{"compound": "perfect-lattice fcc Cu", "system": "T = 0 K, pulled ⊥ (22-1), fixed transverse lattice, no shear, minimal cell (no slip possible), σ > 0 in tension", "method": "r2SCAN meta-GGA", "normal stress σ at a strain of 18% [GPa]": 22.3, "normal stress σ at a strain of 21% [GPa]": 22.9, "normal stress σ at a strain of 24% [GPa]": 23.1, "normal stress σ at a strain of 24.75% [GPa]": 23.1, "normal stress σ at a strain of 25.5% [GPa]": 23.0, "normal stress σ at a strain of 27% [GPa]": 22.9}
{"compound": "fcc Au with Pb in place of Au at its Σ7 (321)[-111] symmetric tilt grain boundary", "system": "GB coverage of one Pb atom per 0.32 nm², uniaxial strain along the GB normal at 0 K with no lateral strain, 44-site bicrystal supercell, shortest dimension 5.1 Å, 12 Å between GBs, zero strain at the solute-free bicrystal length, positive in tension", "method": "RPBE", "remark": "not fully relaxed", "normal stress σ at a strain of 15% [GPa]": 3.5, "normal stress σ at a strain of 18% [GPa]": 3.6}
{"compound": "Σ5 (310)[001] symmetric tilt grain boundary in bcc Mo", "system": "0 K tensile test normal to the GB at fixed cross section, bicrystal model with 52 sites, 5.2 Å smallest width and 13 Å GB spacing, plane waves up to 520 eV, elongation relative to the clean bicrystal, tension positive", "method": "RPBE", "normal stress σ at a strain of 0% [GPa]": -0.6, "normal stress σ at a strain of 3% [GPa]": 9.7, "normal stress σ at a strain of 6% [GPa]": 17.9, "normal stress σ at a strain of 9% [GPa]": 24.0, "normal stress σ at a strain of 10.5% [GPa]": 26.5}